First-principles data

Calculations on Rh2GaSn intermetallic (space group P4/mmm) with DFT-r2SCAN yield a formation energy of -0.49 eV/atom.